an N dangling bond (backed by two Si) near the interface of SiO2 on Si3N4, 4.9 Å into the amorphous Si3N4 from interface 1, total charge 0, reaction: N-H → bare N + H on a nearby anion / r2SCAN (remark: one path at one site in one model; only H's modes are counted; not checked against measurements) / ΔZPE of the forward barrier for H -0.129 eV / zero-point energy correction to the forward activation energy, with deuterium -0.091 eV / zero-point energy correction to the reverse barrier for hydrogen -0.143 eV / ΔE_ZPE,rev (D) -0.101 eV / ZPE correction to ΔE_rxn with ordinary hydrogen (protium) 0.014 eV / change in reaction energy due to zero-point energy, deuterated 0.010 eV